Q: What does r²SCAN+rVV10 shifted to the HSE06 gap give for RbTe3 (C2/m)?
A: The real part of the refractive index for E ∥ a at 589 nm is 1.67, the n(589 nm, E ⊥ ab) is 1.93 and the refractive index for 589 nm light polarised parallel to the b-axis is 5.26.

Task: estimate the r²SCAN+rVV10 shifted to the HSE06 gap result for C12H12AlCl2N (P2_1, no. 4).
Answer: refractive index for 589 nm light polarised parallel to the b-axis 1.78, real part of the refractive index for E ∥ a at 589 nm 1.82 and n(589 nm, E ⊥ ab) 1.90

Q: What does r²SCAN shifted to the HSE06 gap give for CdF$_{8}$In$_{2}$ (C2/m)?
A: The refractive index for 589 nm light polarised parallel to the b-axis is 1.50, the principal refractive index at 589 nm (axis inclined 25° to c) is 1.51 and the n(589 nm) at 12° from the a axis is 1.53.

Q: What does r²SCAN shifted to the HSE06 gap give for Ge$_{6}$La$_{3}$N$_{11}$ (P4bm)?
A: The refractive index at 589 nm (E ⊥ c) is 2.36 and the RI at 589 nm (along c) is 2.31.

Q: What does r²SCAN shifted to the HSE06 gap give for BiBSe3O9 (P21/c)?
A: The refractive index (589 nm, nearly ⊥ bc plane) is 1.98, the principal refractive index at 589 nm (axis inclined 8° to c) is 2.05 and the refractive index for 589 nm light polarised parallel to the b-axis is 2.07.

Task: estimate the r²SCAN shifted to the HSE06 gap result for KMo$_{2}$O$_{8}$Yb (Pbcn).
Answer: real part of the refractive index for E ∥ a at 589 nm 1.85, refractive index for 589 nm light polarised parallel to the b-axis 1.85 and RI at 589 nm (along c) 1.84

Task: estimate the r²SCAN shifted to the HSE06 gap result for Ac$_{2}$HN$_{3}$Ti (Immm).
Answer: real part of the refractive index for E ∥ a at 589 nm 3.14, refractive index for 589 nm light polarised parallel to the b-axis 3.60 and RI at 589 nm (along c) 4.07

Q: What does r²SCAN+rVV10 shifted to the HSE06 gap give for BrScTe (Pmmn)?
A: The real part of the refractive index for E ∥ a at 589 nm is 3.15, the refractive index for 589 nm light polarised parallel to the b-axis is 3.37 and the RI at 589 nm (along c) is 2.67.

Q: What does r²SCAN+rVV10 shifted to the HSE06 gap give for Na$_{4}$PoS (I4$_{1}$/amd)?
A: The refractive index at 589 nm (E ⊥ c) is 2.21 and the RI at 589 nm (along c) is 2.23.

Q: What does r²SCAN+rVV10 shifted to the HSE06 gap give for C$_{13}$H$_{10}$Cl$_{2}$N$_{2}$PdS (P$\bar{1}$)?
A: The n(589 nm) at 23° from the a axis is 1.72, the refractive index at 589 nm for light polarized at 24° to b is 2.29 and the principal refractive index at 589 nm (axis inclined 39° to c) is 3.09.

Task: estimate the r²SCAN+rVV10 shifted to the HSE06 gap result for C$_{18}$H$_{9}$N$_{5}$ (P$\bar{1}$).
Answer: real part of the refractive index for E ∥ a at 589 nm 1.65, refractive index n for 589 nm light polarised nearly perpendicular to (010) 2.31 and principal refractive index at 589 nm (axis inclined 12° to c) 3.90

Task: estimate the r²SCAN+rVV10 shifted to the HSE06 gap result for AgMgRbSe$_{2}$ (Cmme).
Answer: real part of the refractive index for E ∥ a at 589 nm 2.31, refractive index for 589 nm light polarised parallel to the b-axis 2.30 and RI at 589 nm (along c) 2.33

Q: What does r²SCAN shifted to the HSE06 gap + SOC give for BaCl$_{8}$PbSr$_{2}$ (Pmmm)?
A: The real part of the refractive index for E ∥ a at 589 nm is 1.86, the refractive index for 589 nm light polarised parallel to the b-axis is 1.87 and the RI at 589 nm (along c) is 1.86.

Task: estimate the r²SCAN+rVV10 shifted to the HSE06 gap result for Br$_{8}$Na$_{2}$NpSr (P2/m).
Answer: n(589 nm) at 12° from the a axis 1.89, refractive index for 589 nm light polarised parallel to the b-axis 1.89 and principal refractive index at 589 nm (axis inclined 14° to c) 1.90

Task: estimate the r²SCAN shifted to the HSE06 gap result for Ca3MnN3 (Cmcm).
Answer: real part of the refractive index for E ∥ a at 589 nm 3.07, refractive index for 589 nm light polarised parallel to the b-axis 2.77 and RI at 589 nm (along c) 3.29

Q: What does r²SCAN shifted to the HSE06 gap give for NpO(PO4) (Pnma)?
A: The real part of the refractive index for E ∥ a at 589 nm is 2.06, the refractive index for 589 nm light polarised parallel to the b-axis is 1.86 and the RI at 589 nm (along c) is 1.84.